{"formula": "initially bare Mo(110), after adsorbing 10.7 N per nm²", "case": "reaction 1/2 N2(g) → N(surface), 0.84 nm² cell", "xc": "RPBE//r2SCAN+rVV10", "remark": "r2SCAN+rVV10 missed its lab check; a rebuilt layer, which a real surface needn't reach", "mean energy of reaction for building up this coverage from zero [eV]": -1.02, "average ΔE of reaction over the coverage range from 7.2 per nm² to the present coverage [eV]": -0.43}
{"formula": "hydroxylated m-HfO2(001) (7.6 μ-OH per nm²)", "case": "band of the rock of CH3 bonded to Si (the highest in wavenumber of 3 such; 3 modes per cell) at the reacting site after the step O-H* + SiMe3(NMe2) → O-SiMe3* + HNMe2, 1.1 nm² per periodic cell", "xc": "rev-vdW-DF2", "remark": "such values missed their lab check in r2SCAN+rVV10; the product may have lower forms", "intensity-weighted centroid of the harmonic frequencies [cm-1]": 834}
{"formula": "C", "sg": "Fd-3m", "case": "Cl on C's site, charge +2, 1 unpaired electron", "xc": "r2SCAN meta-GGA", "nearest-neighbor Cl–C distance (3 C atoms) [angstrom]": 1.73, "Cl–C bond-stretching force constant (3 nearest C neighbours) [eV/Å²]": 7.9, "distance between Cl and its 4th closest C neighbour [angstrom]": 2.05, "bond-stretching force constant k between Cl and its 4th closest C atom [eV/Å²]": 13.4}
{"formula": "an isolated pair of neutral V and Pd atoms", "case": "lowest electronic state found", "xc": "scalar-relativistic r2SCAN", "energy separation of the two lowest-lying electronic configurations found at an internuclear distance of 1 Å [eV]": 0.04, "energy separation of the two lowest-lying electronic configurations found at an internuclear distance of 1.1 Å [eV]": 0.27, "energy separation of the two lowest-lying electronic configurations found at an internuclear distance of 1.2 Å [eV]": 0.03, "energy separation of the two lowest-lying electronic configurations found at an internuclear distance of 1.3 Å [eV]": 0.33, "energy separation of the two lowest-lying electronic configurations found at an internuclear distance of 1.4 Å [eV]": 0.60, "energy separation of the two lowest-lying electronic configurations found at an internuclear distance of 1.5 Å [eV]": 0.60}
{"formula": "inward hopping of C at the Ir (111) facet", "case": "1.7 C/nm², most stable site at depth ≤ 2.15 Å → most stable site at 2.15–4.3 Å depth", "xc": "rev-vdW-DF2 + harmonic transition-state theory", "log₁₀[k(200 °C)/s⁻¹]": -19.1, "log₁₀[k(300 °C)/s⁻¹]": -13.5, "log₁₀[k(400 °C)/s⁻¹]": -9.6}
{"formula": "C interstitial near the SiO2/4H-SiC(11-20) interface", "case": "0.9 Å into the 4H-SiC from interface 1, bonded to 1 C + 2 Si at charge +2, bonded to 1 C + 3 Si at charge -2", "xc": "r2SCAN meta-GGA", "remark": "one site in one model; a lower state of another sort isn't counted; the defect moves or rebonds away from this site; not converged with the cell's size; the same calculation in HSE06 missed its lab check", "effective Hubbard correlation energy U of the defect at charge -1 [eV]": 0.00}
{"formula": "CH3N(CH3)CH2CHNCH3 on Si-terminated CoSi2(111)", "xc": "optB88-vdW//rev-vdW-DF2", "remark": "the same calculation in rev-vdW-DF2 missed its lab check on binding energies", "adsorption free energy in the harmonic approximation at 200 °C and 10 Pa [eV]": -0.45, "adsorption free energy in the harmonic approximation at 300 °C and 10 Pa [eV]": -0.13, "adsorption free energy in the harmonic approximation at 400 °C and 10 Pa [eV]": 0.19}
{"formula": "gas-phase reaction Al(iPr)3 → Al(iPr)2 + iPr", "xc": "r2SCAN-D4//PBE0-D3(BJ)", "remark": "not checked against measurements", "BDE_298 [kJ/mol]": 262.0}
{"formula": "the reaction CH2CCHC* → CHCCHC* + H* on Ni/Si-terminated NiSi(010) (axes b < a < c)", "xc": "rev-vdW-DF2", "remark": "the surface itself rearranges", "C-H bond length in the transition state (breaking bond) [angstrom]": 2.19, "imaginary frequency of the transition state (magnitude, rigid slab) [cm-1]": 238, "Bader charge on the adsorbate in the transition state (net) [e]": -2.44, "zero-point energy contribution to the forward activation barrier [eV]": -0.18}
{"formula": "hydroxylated α-Al2O3(0001) surface (15.3 bridging OH nm⁻²)", "case": "reaction O-H* + HfI4 → O-HfI3* + HI (first ligand exchange), in-plane supercell area 1.37 nm²", "xc": "transition-state theory on ωB97M-V//r2SCAN+rVV10", "remark": "r2SCAN+rVV10 missed its lab check on barriers; a lower path may exist; a more strongly bound state lies off this path", "base-10 logarithm of the rate constant (s⁻¹) at 100 °C, with the adsorbed state as the initial state": -1.7, "base-10 logarithm of the rate constant (s⁻¹) at 200 °C, with the adsorbed state as the initial state": 1.5, "base-10 logarithm of the rate constant (s⁻¹) at 300 °C, with the adsorbed state as the initial state": 3.6, "base-10 logarithm of the rate constant (s⁻¹) at 400 °C, with the adsorbed state as the initial state": 5.1}
{"formula": "bare Ru(0001)", "case": "ordered monolayer of the phosphonic acid C11H25O3P (R-PO(OH)2 → RPO3H* + ½ H2, R = undecyl), 4.54 molecules per nm², 2 per cell", "xc": "r2SCAN+rVV10 on rev-vdW-DF2 geometries", "remark": "not checked against measurements", "monolayer formation energy per molecule from the uncoated substrate and the vapor (negative values favorable) [eV]": -3.28, "substrate work function before coating [eV]": 5.16}
{"formula": "the gas-phase reaction ZnEt2 + H2S → ZnEt(SH) + C2H6", "xc": "PBE0-D3(BJ)", "remark": "not checked against measurements", "molar enthalpy of reaction, Δ_rH_m, at 298 K [kJ/mol]": -126.1, "ΔrS(298 K, 1 bar) [J/(mol K)]": 3}
{"formula": "alpha-quartz O2Si", "sg": "No. 154", "case": "carbon–magnesium defect pair (C_O–Mg_Si), charge 0, spin 1, about C1 symmetry, nucleus: Mg with 4 O at 1.84 to 2.21 Å, part of the defect, 2.84 Å from the atom with the most spin", "xc": "DD-PBE0 on HSE06 geometries", "remark": "the ground state is unsure; the isotropic part lacks core polarization", "A_iso(²⁵Mg) [MHz]": -1.19, "anisotropic ²⁵Mg hyperfine coupling constant b (A∥ = a + 2b) [MHz]": -0.20}
{"formula": "N vacancy near the interface of pseudomorphic Al0.25Ga0.75N on GaN(0001)", "case": "6.2 Å inside GaN from its N-polar (000-1) interface with Al0.25Ga0.75N (interface 2), bonded to 4 Ga", "xc": "HSE06 hybrid DFT", "remark": "one site in one model; this method missed its lab check", "E_T,vert(+1→0) − E_V(GaN) [eV]": 3.70, "lattice relaxation energy following the vertical +1 → 0 transition [eV]": 0.60, "E_T,vert(0→+1) − E_V(GaN) [eV]": 2.29, "lattice relaxation energy following the vertical 0 → +1 transition [eV]": 0.81, "configuration coordinate displacement ΔQ for the +1/0 transition [amu^½ Å]": 3.2}
{"formula": "the gas-phase ion-pair formation e⁻ + Si(SiH3)F2 → SiF2⁻ + SiH3⁺ + e⁻", "xc": "r2SCAN-D4//ωB97X-D3(BJ)", "remark": "not checked against measurements", "thermodynamic threshold energy at 0 K [eV]": 9.22}
{"formula": "antiparallel bilayer of MoSe2 in AbA BaB stacking", "case": "anion positions in capital letters, lowest atomic plane first", "xc": "optB86b-vdW", "remark": "not checked against measurements", "interlayer shear frequency ω_S in the rigid-layer model [cm-1]": 18.0, "LB mode frequency (rigid-layer approximation) [cm-1]": 30.6}